Computed values

According to DFT-r2SCAN, a sheet of TiSnSSe3 (space group Pm) (1 layer) has an average DOS within approximately ±0.2 eV of the Fermi level of 0.180 states/eV per atom.
According to vdW-DF-cx, the (001) surface of Au3In (space group Pmmn) (20.5 Å film) has an average DOS within approximately ±0.2 eV of the Fermi level of 0.304 states/eV per atom.
At the HISS+SOC level, ordered GaAs0.5Sb0.5 (001) (space group P2_1) (10.9 Å film) shows an average DOS within approximately ±0.2 eV of the Fermi level of 0.283 states/eV per atom.
According to DFT-HSE06, TiCu4 (100) (space group I4/m) (5.8 Å film) has an average DOS within approximately ±0.2 eV of the Fermi level of 0.632 states/eV per atom.
At the DFT-PBEsol level, Nb2Co3Zn2 (0001) (space group R-3m) (19.0 Å film) shows an average DOS within approximately ±0.2 eV of the Fermi level of 0.539 states/eV per atom, a spin polarization around the Fermi energy of 18.22 % and a maximum site-projected spin moment of 0.848 μB.
According to DFT-PBEsol, CaCo2P2 (space group P4/nmm) has an average DOS within approximately ±0.2 eV of the Fermi level of 0.581 states/eV per atom.
According to DFT-PBEsol, a thin film exposing the (100) face of CaAu2In2 (about 9 Å thick (on the ordered crystal's own axes), with Si for the outermost In) has an average DOS within approximately ±0.2 eV of the Fermi level of 0.537 states/eV per atom.
According to r2SCAN+SOC, BaIr4Si4 (space group I4/m) has an average DOS within approximately ±0.2 eV of the Fermi level of 0.308 states/eV per atom.
At the r2SCAN+rVV10 level, Bi3Se3O (0001) (space group P6_3/m) (6.0 Å film) shows an average DOS within approximately ±0.2 eV of the Fermi level of 0.464 states/eV per atom.
At the HSE12s+SOC level, ordered W0.5Mo0.5GeSi (110) (space group P4/mmm) (6.9 Å film) shows an average DOS within approximately ±0.2 eV of the Fermi level of 0.607 states/eV per atom.
At the r2SCAN+D3(BJ) level, Sc2Cu2Zn3 (space group C2/m) shows an average DOS within approximately ±0.2 eV of the Fermi level of 0.526 states/eV per atom.
According to BLYP, the (001) surface of Pd2Zn3Al2 (space group C2/m) (12.6 Å film) has an average DOS within approximately ±0.2 eV of the Fermi level of 0.397 states/eV per atom.
At the SG4 level, Ti3MoIr2 (100) (space group Cmmm) (8.7 Å film) shows an average DOS within approximately ±0.2 eV of the Fermi level of 0.759 states/eV per atom.
At the DFT (LDA) level, ScAgGe (10-10) (space group P-62m) (19.7 Å film) shows an average DOS within approximately ±0.2 eV of the Fermi level of 0.352 states/eV per atom.
According to DFT-HSE06, Y6BiSe5 (010) (space group C2/m) (6.1 Å film) has an average DOS within approximately ±0.2 eV of the Fermi level of 0.571 states/eV per atom.
According to DFT-HSE06, the (11-20) surface of CoPtNiAl (space group R3m) (6.7 Å film) has an average DOS within approximately ±0.2 eV of the Fermi level of 0.216 states/eV per atom, a spin polarization around the Fermi energy of -3.80 % and a maximum site-projected spin moment of 2.049 μB.
At the DFT (LDA) level, the (001) surface of Cu2Ge (space group P4/nmm) (11.9 Å film) (remark: doubtful) shows an average DOS within approximately ±0.2 eV of the Fermi level of 0.391 states/eV per atom.
According to DFT-PBEsol, Fe8Ni (space group I4/mmm) has an average DOS within approximately ±0.2 eV of the Fermi level of 1.046 states/eV per atom, a spin polarization around the Fermi energy of -6.66 %, a Voigt–Reuss–Hill shear modulus of 83.62 GPa, an aggregate Young's modulus Y (VRH) of 218.1 GPa, a C11 of 258.1 GPa and a C12 of 143.7 GPa.
At the HSE06+D3(BJ) level, a two-dimensional (2D) nanosheet of SnAsSe3 (space group R3m) (1 layer) shows an average DOS within approximately ±0.2 eV of the Fermi level of 0.378 states/eV per atom.
At the r2SCAN+D3(BJ) level, WZnAl2 (100) (space group I-4m2) (3.7 Å film) shows an average DOS within approximately ±0.2 eV of the Fermi level of 0.541 states/eV per atom.
At the DFT-HSE06 level, CaMgSb (space group I4/mmm) shows an average DOS within approximately ±0.2 eV of the Fermi level of 0.178 states/eV per atom.
According to DFT-r2SCAN, orthorhombic CoSe2 (010) (17.2 Å film) has an average DOS within approximately ±0.2 eV of the Fermi level of 0.574 states/eV per atom.
According to r2SCAN+rVV10, the (100) surface of CoNi2Au3Sn6 (space group C2/m) (12.7 Å film) has an average DOS within approximately ±0.2 eV of the Fermi level of 0.573 states/eV per atom.
According to N12, BaCuSn (space group C2/m) has an average DOS within approximately ±0.2 eV of the Fermi level of 0.579 states/eV per atom.